Simulation summary

| compound | symmetry | theory | V_0 (MLIP-relaxed structure) [Å3/atom] | formation energy from a machine learning potential at its own optimized geometries [eV atom⁻¹] | machine-learned force field energy above the hull of competing phases at MLFF-optimised geometries [meV/atom] |
|---|---|---|---|---|---|
| Zr2MoN4 | C2/m | the learned potential PET-MAD, at its own relaxed structure and not DFT's | 11.45 | -1.318 | 76 |